{"formula": "gallium and niobium co-doped Hf0.5Zr0.5O2, monoclinic P21/c polymorph, 12.5% and 12.5% of cation sites respectively", "case": "no applied stress, one SQS realization with cell contents Hf12Zr12Ga4Nb4O64", "xc": "DFT-PBEsol", "tr(ε^S)/3 (static, relative)": 21.5, "lowest principal static dielectric constant at constant strain": 17.9, "ε2^S (static, ε1^S ≤ ε2^S ≤ ε3^S, principal values)": 22.3, "highest principal component of the static clamped-strain permittivity": 24.3}
{"formula": "reaction Ti(N(CH3)2)2(NH2)(Cp)* + H* → Ti(N(CH3)2)(NH2)(Cp)* + HN(CH3)2* on N/Ti-terminated TiN(100)", "xc": "harmonic transition-state theory on r2SCAN+rVV10//rev-vdW-DF2", "remark": "the same calculation in rev-vdW-DF2 missed its lab check on barriers", "base-10 logarithm of the per-site forward rate constant in s⁻¹ at 200 °C and unit coverages": -0.1, "base-10 logarithm of the per-site forward rate constant in s⁻¹ at 300 °C and unit coverages": 2.3, "base-10 logarithm of the per-site forward rate constant in s⁻¹ at 400 °C and unit coverages": 4.0, "log10(k_rev/s⁻¹) at 300 °C, per site at unit coverages": -6.0}
{"formula": "gas-phase reaction CH2ICHO → CH2CHO + I", "xc": "a collision-limit estimate on r2SCAN-D4//PBE0-D3(BJ) with Lindemann falloff", "remark": "not checked against measurements", "log10 of the upper limit to the rate constant in s⁻¹ at 300 °C in 100 Pa of N2": -2.3}
{"formula": "S substituting for Co at the coincidence interface of Si-terminated CoSi2(111) with Ta-terminated WC-type TaN(0001)", "case": "preferred site, area per solute 0.86 nm², surface cell ratio 7:12, relative rotation 10.9°, residual TaN strain -2.2% / -2.2%", "xc": "DFT-r2SCAN", "remark": "an idealized interface, with no sites tried inside the TaN", "shortest S-Si distance from the solute [Å]": 2.39, "shortest S-Ta distance from the solute [Å]": 2.41, "atoms-in-molecules (AIM) charge of the S solute atom [e]": -1.20, "Voronoi volume of the S solute [Å3]": 15.4}